## Al4Se3Po2 in C2/m, monoclinic
DFT (r2SCAN) results
mean distance from the Po site to its 4 nearest neighbours: 2.867 Å